DFT results

BS (space group P-3m1) by r2SCAN+rVV10 -> mean electron mass 0.46 electron masses
tin disulfide (space group Pmmn, #59) by r2SCAN -> mean electron mass 1.10 electron masses
sodium tellurite (space group P2₁/c, #14) by r2SCAN+rVV10 -> mean electron mass 0.77 electron masses
scheelite-type PbWO4 (space group I41/a) by r2SCAN -> mean electron mass 1.14 electron masses